Calculated properties

intermetallic Ti2TaRuAl4 (Pmm2), neutral vacant Al site (Va_Al) (site 1 of 4), 32-atom supercell by hybrid DFT (HSE06) → electronic density of states near the Fermi level (within about 0.4 eV) 0.496 states/eV per atom